At the optB88-vdW//rev-vdW-DF2 level, the dissociation of adsorbed Al(C2H5)(acac) into adsorbed Al(C2H5) and adsorbed acac on Al/Ir-terminated IrAl(110) (acac: acetylacetonate) (remark: the same calculation in rev-vdW-DF2 missed its lab check; the saddle has no imaginary mode on a rigid slab; the surface itself rearranges; a much lower path may exist) shows a barrier height from the adsorbed reactant to the transition state of 1.28 eV.
According to RPBE//rev-vdW-DF2, the reaction Ru(cyclo[C(CHCH3)CHCHCHCH])(dmpd)* → Ru(dmpd)* + cyclo[C(CHCH3)CHCHCHCH]* on Ru(10-11) (dmpd: 2,4-dimethylpentadienyl) (remark: close to its periodic image, so may depend on the cell's size; the barrier may be too low, as DFT didn't follow the whole path; the saddle is mainly another motion than the bond's breaking) has a barrier height from the adsorbed reactant to the transition state of 0.41 eV.